LAK on r2SCAN geometries predicts that Bi-doped 4H-SiC (P6₃mc, 3.0×10²¹ cm⁻³, 6.25% of Si sites substituted) (periodic array of neutral dopants, site beside 4 C (quasi-cubic), at the undoped r2SCAN lattice, site symmetry 3m, no spin-orbit coupling) (remark: not checked against measurements) has a theoretical host Eg without dopants of 3.008 eV.
rev-vdW-DF2 predicts that a parallel-oriented MoSe2 bilayer during a lateral shift of its top layer from AbA BcB to AbA CaC stacking (at -1% biaxial strain, sites lettered from the bottom, anions in capitals) (remark: not checked against measurements; sensitive to the choice of valence shells) has a shear DW energy (FK model) of 0.936 eV/nm, a tensile domain wall energy (Frenkel-Kontorova model) of 1.491 eV/nm and a tensile domain-wall width w from the Frenkel-Kontorova (FK) model of 6.19 nm.
HSE06-D3(BJ)//r2SCAN+rVV10 gives bis(cyclopentadienyl)dimethylhafnium adsorbed on a full inhibitor layer of acetic acid (bound by AcOH + OH* → C2H3O2* + H2O; 6.7 per nm²) on amorphous HfO2 with 6.7 OH per nm² (1.19 nm² cell) (remark: not checked against measurements; one patch of a glass that a learned potential made) an E_ads of the molecule (negative = bound) of -0.83 eV.
scalar-relativistic Hartree-Fock gives an isolated pair of neutral Ar and Ti atoms (lowest electronic state found, relative to the separate atoms) (remark: not checked against measurements) a pair interaction energy at an interatomic distance of 1.8 Å of 6.038 eV, a pair interaction energy at an interatomic distance of 2 Å of 3.203 eV, a pair interaction energy at an interatomic distance of 2.2 Å of 1.848 eV, a pair interaction energy at an interatomic distance of 2.4 Å of 1.180 eV, a pair interaction energy at an interatomic distance of 2.6 Å of 0.816 eV and a pair interaction energy at an interatomic distance of 2.8 Å of 0.587 eV.
rev-vdW-DF2 gives the reaction Al(CH3O)* → Al* + CH3O* on Al-terminated Al3Ta(110) (remark: this method missed its lab check; no saddle, as the path falls straight to the products) a barrier along the proposed path, relative to the adsorbed reactant of 0.28 eV.
hybrid DFT (HSE06) gives the complex formed by a substitutional Au atom and a substitutional C atom (Au_Si–C_Si) in silicon-I (charge 0, spin 1/2, about Cs symmetry, nucleus: Si with 3 Si at 2.35 Å and 1 Au at 2.52 Å, with the most spin) (remark: the isotropic part lacks core polarization) an isotropic HFCC of ²⁹Si of -181 MHz and a silicon-29 dipolar hyperfine coupling constant (A∥ − A_iso)/2 of -33.5 MHz.
optB86b-vdW on r2SCAN geometries predicts that interstitial Co (Co_i) in diniobium nitride in P-31m (remark: not checked against measurements) has a solution energy of Co relative to bulk Co of 3.17 eV.
HSE06 on r2SCAN+rVV10 geometries predicts that a free-standing brookite TiO2 nanosheet with (100) faces and 6 cation layers (indexed on a 9.2 × 5.4 × 5.1 Å cell, with 1 × (3 O replaced by 2 N) on each face per 28 Å² cell) (remark: not checked against measurements; the k-mesh can miss a band edge) has a mean electron affinity χ of the two faces, referenced to the bulk conduction band minimum of 3.50 eV.